DFT (r2SCAN) run on TaRuAs [P-6m2] finished: volume = 15.2 Å³ per atom
r2SCAN+rVV10 run on Fr3Ag3Bi2 [R-3m] finished: dNN(Ag–Bi) = 2.78 Å, dNN(Fr–Bi) = 3.87 Å, closest Fr–Fr contact distance = 4.00 Å
DFT (r2SCAN) run on SrPdZrS3 [P21/m] finished: elastic tensor component C46 = 3.6 GPa
r2SCAN+rVV10 shifted to the HSE06 gap run on TlUBr6 [Cc] finished: refractive index at 589 nm at 3° to the c axis = 2.04, refractive index at 589 nm for light polarized almost perpendicular to the bc plane = 2.07, index of refraction along b at a wavelength of 589 nm = 2.08
DFT (r2SCAN) run on BaCeSn2S6 [Pmc21] finished: occupied Sn 5s band centre relative to EF = -7.95 eV, per-atom electron population of the occupied Sn(5p) states = 1.9, per-atom electron population of the occupied S(3p) states = 4.7, occupied S 3p band centre relative to EF = -3.22 eV
r2SCAN+rVV10 run on K3AuSe13 [P2/c] finished: calculated SOC-corrected minimum direct gap = 1.02 eV
DFT (r2SCAN) run on Sr2YF8 [P-1] finished: elastic tensor component C24 = -3.7 GPa, elastic tensor component C25 = 8.5 GPa, elastic tensor component C26 = -11.9 GPa, elastic tensor component C34 = 19.1 GPa, elastic tensor component C35 = 3.1 GPa, elastic tensor component C36 = -7.6 GPa
r2SCAN+U+rVV10 shifted to the HSE06 gap run on Cu2CoF8 [P-1] finished: index of refraction at 28° to the b-axis for a wavelength of 589 nm = 1.39, real part of the refractive index at 589 nm with the electric field 42° off the a axis = 2.03, refractive index at 589 nm at 38° to the c axis = 2.24